| formula | system | functional | remark | result |
|---|---|---|---|---|
| amorphous SiO₂ with 4.1 OH groups per square nanometer | reaction O-SiH2(NHtBu)* + H2O → O-SiH2(OH)* + tBuNH2 (co-reactant's ligand exchange; following O-H* + SiH2(NHtBu)2 → O-SiH2(NHtBu)* + tBuNH2; the grafted Si is bonded to one O of the surface), 1.45 nm² cell | r2SCAN+rVV10 | one patch of a glass that a learned potential made | zero-point vibrational contribution to the activation energy out of the adsorbed precursor state -0.09 eV; difference in zero-point energy between the transition state and the separated reactants 0.01 eV; ΔZPE_ads before reaction 0.11 eV; difference in zero-point energy between the separated products and the separated reactants (products minus reactants) 0.12 eV |
| CaF₂(111) surface | reaction Ca* + 2 F* + 2 NH3(g) → Ca vacancy + CaF2(NH3)2(g) at a top Ca atom (originally bonded to 7 F), 1.52 nm² cell | ωB97M-V//r2SCAN+rVV10 | not checked against measurements | overall reaction energy per removed atom 4.81 eV |